First-principles data

At the a collision-limit estimate on CCSD(T)//PBE0-D3(BJ) level, the gas-phase reaction CoCl2(NHMe2) → CoCl2 + HNMe2 (remark: not checked against measurements) shows a log10 of an upper bound on the high-pressure rate constant in s⁻¹ at 200 °C of 2.3, a log10 of an upper bound on the high-pressure rate constant in s⁻¹ at 300 °C of 4.9 and a log10 of an upper bound on the high-pressure rate constant in s⁻¹ at 400 °C of 6.8. According to a collision-limit estimate on ωB97M(2)//PBE0-D3(BJ), the gas-phase reaction GeMe3(tBu) → GeMe3 + tBu (remark: not checked against measurements) has a log10 of an upper bound on the high-pressure rate constant in s⁻¹ at 200 °C of -13.7, a log10 of an upper bound on the high-pressure rate constant in s⁻¹ at 300 °C of -7.8 and a log10 of an upper bound on the high-pressure rate constant in s⁻¹ at 400 °C of -3.6. According to a collision-limit estimate on PBE0-D3(BJ), the gas-phase reaction InH2(SiH3) → InH(SiH3) + H (remark: not checked against measurements) has a log10 of an upper bound on the high-pressure rate constant in s⁻¹ at 200 °C of -15.1, a log10 of an upper bound on the high-pressure rate constant in s⁻¹ at 300 °C of -9.7 and a log10 of an upper bound on the high-pressure rate constant in s⁻¹ at 400 °C of -5.9. At the a collision-limit estimate on CCSD(T)//PBE0-D3(BJ) level, the gas-phase reaction Ti(MeCp)F3 → Ti(MeCp)F2 + F (remark: not checked against measurements) shows a log10 of an upper bound on the high-pressure rate constant in s⁻¹ at 200 °C of -39.8, a log10 of an upper bound on the high-pressure rate constant in s⁻¹ at 300 °C of -29.8 and a log10 of an upper bound on the high-pressure rate constant in s⁻¹ at 400 °C of -22.8. According to a collision-limit estimate on PBE0-D3(BJ), the gas-phase reaction AlHBr2 → AlHBr + Br (remark: not checked against measurements) has a log10 of an upper bound on the high-pressure rate constant in s⁻¹ at 200 °C of -28.4, a log10 of an upper bound on the high-pressure rate constant in s⁻¹ at 300 °C of -20.6 and a log10 of an upper bound on the high-pressure rate constant in s⁻¹ at 400 °C of -15.0. At the a collision-limit estimate on ωB97M(2)//PBE0-D3(BJ) level, the gas-phase reaction Cu(acac)(thf) → Cu(acac) + THF (acac: acetylacetonato, thf: tetrahydrofuran) (remark: not checked against measurements) shows a log10 of an upper bound on the high-pressure rate constant in s⁻¹ at 200 °C of 8.0, a log10 of an upper bound on the high-pressure rate constant in s⁻¹ at 300 °C of 9.7 and a log10 of an upper bound on the high-pressure rate constant in s⁻¹ at 400 °C of 11.0. At the a collision-limit estimate on CCSD(T)//PBE0-D3(BJ) level, the gas-phase reaction ScHCl2 → ScCl2 + H (remark: not checked against measurements) shows a log10 of an upper bound on the high-pressure rate constant in s⁻¹ at 200 °C of -16.6, a log10 of an upper bound on the high-pressure rate constant in s⁻¹ at 300 °C of -10.9 and a log10 of an upper bound on the high-pressure rate constant in s⁻¹ at 400 °C of -6.9. According to a collision-limit estimate on ωB97M-V//PBE0-D3(BJ), the gas-phase reaction Ru(CO)4(PH3) → Ru(CO)3(PH3) + CO (remark: not checked against measurements) has a log10 of an upper bound on the high-pressure rate constant in s⁻¹ at 200 °C of 3.6, a log10 of an upper bound on the high-pressure rate constant in s⁻¹ at 300 °C of 6.1 and a log10 of an upper bound on the high-pressure rate constant in s⁻¹ at 400 °C of 7.8.